- Sn in place of one Ni atom 4.0 Å below the Ni/Si-terminated NiSi(111) surface, axes b < a < c: RPBE on rescaled rev-vdW-DF2 geometries (remark: the same calculation in rev-vdW-DF2 missed its lab check on pure metals; metastable, as a structure with a displaced host atom lies over 1 eV lower) substitution energy (Sn taken from solid α-Sn, Ni returned to ferromagnetic solid Ni) 3.76 eV
- one sulfur atom incorporated on the silicon sublattice of CoSi at 0.6 Å below the Co/Si-terminated (100) face, sulfur relaxes away from the ideal site: RPBE on rescaled rev-vdW-DF2 geometries (remark: the same calculation in rev-vdW-DF2 missed its lab check on pure metals; the clean slab may be magnetic) substitution energy (S taken from gaseous H2S minus H2, Si returned to solid Si) 0.84 eV
- P_Si in PtSi(011) (Si termination, depth 5.1 Å), lattice parameters b < a < c: RPBE on rescaled rev-vdW-DF2 geometries (remark: the same calculation in rev-vdW-DF2 missed its lab check on pure metals) substitution energy (P taken from gaseous PH3 minus 3/2 H2, Si returned to solid Si) 1.12 eV
- Hf-substituted tetragonal WSi<sub>2</sub>(112) (Si-terminated, one Si → Hf, site depth 0.5 Å): rev-vdW-DF2 (remark: this method missed its lab check on pure metals) substitution energy (Hf taken from solid Hf, Si returned to solid Si) 0.09 eV, segregation energy (from the like site 4.4 Å deep, negative if this site is favored) -1.08 eV
- substitutional N at a top-layer Al site of the Al-terminated γ-TiAl(110) surface, (hkl) based on the 4-atom cell, N displaced from the site after relaxation: r²SCAN+rVV10 on rescaled rev-vdW-DF2 geometries (remark: the same calculation in rev-vdW-DF2 missed its lab check on pure metals; the slab may have a lower magnetic state) substitution energy (N taken from gaseous NH3 minus 3/2 H2, Al returned to solid Al) 0.55 eV, segregation energy (from the like site 5.5 Å deep, negative if this site is favored) -0.42 eV
- B_Mo in MoSi<sub>2</sub>(10-11) (hexagonal, Si termination, site depth 2.4 Å), boron relaxes away from the ideal site: rev-vdW-DF2 (remark: this method missed its lab check on pure metals; metastable, as the impurity lies lower away from the site) substitution energy (B taken from gaseous BH3 minus 3/2 H2, Mo returned to solid Mo) 2.72 eV
- Si in place of one Al atom 2.8 Å below the Al-terminated RuAl(100) surface: BEEF-vdW on rescaled rev-vdW-DF2 geometries (remark: the same calculation in rev-vdW-DF2 missed its lab check on pure metals) substitution energy (Si taken from solid Si, Al returned to solid Al) -0.13 eV, segregation energy (from the like site 5.8 Å deep, negative if this site is favored) 0.20 eV
- Sb-doped stepped Mo(321) (one dopant atom on the Mo site 4.0 Å below the surface): RPBE on rescaled rev-vdW-DF2 geometries (remark: the same calculation in rev-vdW-DF2 missed its lab check on pure metals) substitution energy (Sb taken from gaseous SbH3 minus 3/2 H2, Mo returned to solid Mo) -0.08 eV
- Ta in place of one W atom 2.2 Å below the W(110) surface: RPBE on rescaled rev-vdW-DF2 geometries (remark: the same calculation in rev-vdW-DF2 missed its lab check on pure metals) substitution energy (Ta taken from solid Ta, W returned to solid W) -0.45 eV, segregation energy (from the like site 4.4 Å deep, negative if this site is favored) 0.03 eV
- Hf in place of one Si atom 3.1 Å below the Ni-terminated δ-Ni2Si(100) surface, axes b < a < c: rev-vdW-DF2 (remark: this method missed its lab check on pure metals; the clean slab may be magnetic; metastable, as a structure with a displaced host atom lies lower) substitution energy (Hf taken from solid Hf, Si returned to solid Si) 0.88 eV
- Si-terminated CoSi<sub>2</sub>(111) with one Si atom in the surface plane replaced by Nb, niobium relaxes away from the ideal site: RPBE on rescaled rev-vdW-DF2 geometries (remark: the same calculation in rev-vdW-DF2 missed its lab check on pure metals; the thin clean slab is slightly more stable with its upper planes slid) substitution energy (Nb taken from solid Nb, Si returned to solid Si) 0.57 eV, segregation energy (from the like site 6.1 Å deep, negative if this site is favored) 0.15 eV
- Mo<sub>3</sub>Si(110) slab with one As atom substituted at the Mo site 1.5 Å below its Si-terminated surface, arsenic relaxes away from the ideal site: r²SCAN+rVV10 on rescaled rev-vdW-DF2 geometries (remark: the same calculation in rev-vdW-DF2 missed its lab check on pure metals) substitution energy (As taken from gaseous AsH3 minus 3/2 H2, Mo returned to solid Mo) -0.01 eV, segregation energy (from the like site 4.1 Å deep, negative if this site is favored) -1.33 eV